Calculated properties

Compound  Symmetry  Method  Remark  Result  measured
Ni4PdCu4  I4/mmm  DFT-r2SCAN  -  largest sphere-integrated spin magnetic moment 0.59 μ_B  -
BaPdF5  C2/c  r2SCAN shifted to the HSE06 gap  -  index of refraction for 589 nm light polarized perpendicular to the bc-plane 1.72; refractive index at 589 nm for light polarized along b 1.76; real part of the refractive index for E ∥ c at 589 nm 3.04  -
hexagonal Hf3Ru3GeSi2  P-62m  DFT-r2SCAN  -  interband contribution to ε2 at 3 eV 20; interband contribution to ε2 at 5 eV 9.0  -
tetragonal RaZnAm2S5  I4/mcm  DFT-r2SCAN  -  ⟨q_Bader⟩(Ra) 1.55 e; ⟨q_Bader⟩(Zn) 0.93 e; ⟨q_Bader⟩(Am) 1.75 e; ⟨q_Bader⟩(S) -1.19 e  -
trigonal Pm6NiSi2S14  P3  DFT-r2SCAN  -  ΔHf -1.85 eV/atom  -
Y2SnSb  Cmcm  r2SCAN+rVV10  -  unscreened plasma energy of the conduction electrons 2.63 eV; minimum unscreened plasma energy over polarizations 2.03 eV; lowest volume plasmon energy Ep 14.47 eV; total solar absorptance of an opaque surface 56 %; visible light transmission (VLT) through a 10 nm film 31 %; energy width ΔE of the hyperbolic window 0.00 eV  -
orthorhombic BaCuScSe3  Cmcm  r2SCAN shifted to the HSE06 gap  -  refractive index n along [100] at λ = 589 nm 3.02; refractive index at 589 nm for light polarized along b 2.90; real part of the refractive index for E ∥ c at 589 nm 3.11  -
orthorhombic LaNi4Rh  Cmmm  DFT-r2SCAN  -  magnetic Curie temperature 318 K; mean-field estimate of the ordering temperature 435 K; Weiss temperature 433 K; total magnon bandwidth W_mag 708 meV  -
tetragonal La2CoIr3P4  P-4m2  DFT-r2SCAN  -  ⟨q_Bader⟩(La) 1.59 e; ⟨q_Bader⟩(Co) 0.22 e; ⟨q_Bader⟩(Ir) -0.67 e; ⟨q_Bader⟩(P) -0.35 e  -
tetragonal CuGa4AlTe8  P-42m  r2SCAN+rVV10  -  computed dE_g^dir/d ln V 2.87 eV; bulk modulus (K) 39.0 GPa  -
monoclinic Cs3Dy2YTe6  C2/m  r2SCAN+rVV10 shifted to the HSE06 gap  -  RI (λ = 589 nm, ⊥ ab plane) 2.61; refractive index n along [100] at λ = 589 nm 2.81; refractive index at 589 nm for light polarized along b 2.81  -
monoclinic RbLiInF5  C2/c  DFT-r2SCAN  -  average electron effective mass 0.68 m_e  -
hexagonal Y3Mg3RhAl2  P-62m  DFT-r2SCAN  -  CIELAB lightness L* 83; a* -4; CIELAB b* 16; CIELAB chroma 16  -
cuprostibite (Cu2Sb)  -  DFT-r2SCAN  -  CIELAB lightness L* 76; a* -6; CIELAB b* -7; CIELAB chroma 9  -
orthorhombic Ba4BiOTe  Cmcm  r2SCAN+rVV10  -  dNN(Ba–O) 2.59 Å; dNN(Ba–Bi) 3.44 Å; dNN(Ba–Te) 3.67 Å  -
La4IrZn3  P4/mmm  DFT-r2SCAN  -  ⟨q_Bader⟩(La) 1.23 e; ⟨q_Bader⟩(Ir) -1.75 e; ⟨q_Bader⟩(Zn) -1.06 e  -
orthorhombic Ca2PdCu2  Immm  DFT-r2SCAN  -  magnitude of the Pd quadrupole coupling constant 162 MHz; highest Pd NQR frequency 48.4 MHz; copper electric field gradient (Vzz) 6.61 ×10²¹ V/m²; η of the EFG at Cu 0.12; magnitude of the Cu quadrupole coupling constant 35.2 MHz; highest Cu NQR frequency 17.6 MHz  -
CaS  P63/mmc  DFT-r2SCAN  -  computed VBM–CBM gap 3.02 eV  CaS (cubic, Fm-3m): band gap 4.52 eV (single crystal, indirect, optical absorption)
rhombohedral SrCuAu4Ga2  R-3m  DFT-r2SCAN  -  PDOS(EF) of strontium 4d orbitals per eV per atom of Sr 0.38; PDOS(EF) of copper 3d orbitals per eV per atom of Cu 0.097; PDOS(EF) of gold 5d orbitals per eV per atom of Au 0.096; PDOS(EF) of gallium 4s orbitals per eV per atom of Ga 0.11; PDOS(EF) of gallium 4p orbitals per eV per atom of Ga 0.50  -
trigonal CsBiSnBr6  P312  r2SCAN+rVV10  -  dNN(Bi–Br) 2.87 Å; dNN(Sn–Br) 2.98 Å; dNN(Cs–Br) 3.55 Å  -
Y8C4Bi  C2/m  DFT-r2SCAN  -  dNN(Y–C) 2.45 Å; dNN(Y–Bi) 3.55 Å  -
CaZnBi2  I4/mmm  r2SCAN+rVV10  -  ΔHf -0.46 eV/atom  -
monoclinic FeAu2  C2/m  DFT-r2SCAN  -  first-neighbor distance r(Fe–Fe) 2.47 Å; dNN(Fe–Au) 2.70 Å  -
hexagonal Mn3Ru3ZnP4  P-6m2  DFT-r2SCAN  -  logarithmic volume derivative of the magnetic moment 1.08; bulk modulus (K) 164 GPa  -
cubic HfNiCuIn  F-43m  DFT-r2SCAN  -  R(450 nm) 39 %; R(550 nm) 38 %; R(633 nm) 49 %; R(650 nm) 52 %  -
orthorhombic Li2CuTaS4  Pmn2_1  r2SCAN shifted to the HSE06 gap  -  long-wavelength limit of the optical refractive index n∞ 2.43; high-frequency dielectric constant ε∞ 5.90; index of refraction at 589 nm 2.68; Δn (long-wavelength limit) 0.212; birefringence value (Δn) at λ = 589 nm 0.349; Vd 5.5  -
monoclinic Y2Bi2O7  Cm  DFT-r2SCAN  -  number of electrons in occupied 4d states per Y atom 1.1; centroid of the occupied Y 4d PDOS (E_VBM = 0) -2.49 eV; number of electrons in occupied 6s states per Bi atom 1.3; centroid of the occupied Bi 6s PDOS (E_VBM = 0) -8.45 eV; number of electrons in occupied 6p states per Bi atom 1.3; centroid of the occupied Bi 6p PDOS (E_VBM = 0) -3.48 eV  -
Y8P4Se3  C2/m  DFT-r2SCAN  metallic, and in good metals electrons carry most of the heat  bulk-to-shear modulus ratio 1.54; longitudinal sound velocity 5.55 km s⁻¹; sound velocity vT (shear mode) 3.27 km s⁻¹; vm 3.63 km s⁻¹; Debye temp. 372 K; minimum lattice thermal conductivity κ_min 0.80 W/m·K  -
cubic Yb2C3  I-43d  DFT-r2SCAN  -  computed VBM–CBM gap 0.00 eV  -
monoclinic La8RuIrPd2  P2/m  DFT-r2SCAN  -  ΔHf -0.49 eV/atom  -
tetragonal CoRuRh2  P4/mmm  DFT-r2SCAN  -  plasma frequency 6.80 eV; square root of the mean-square Fermi velocity 5.14 ×10⁵ m/s; electrical resistivity times electron MFP 5.86 ×10⁻¹⁶ Ω m²; minimum plasma energy ħω_p 5.76 eV; max. plasma freq. 7.26 eV; resistivity–mean free path product along the best axis 5.19 ×10⁻¹⁶ Ω m²  -
monoclinic Cu5Au5In2  C2/m  DFT-r2SCAN  -  average Bader volume of Cu 12.0 Å³; average Bader volume of Au 19.6 Å³; average Bader volume of In 15.5 Å³  -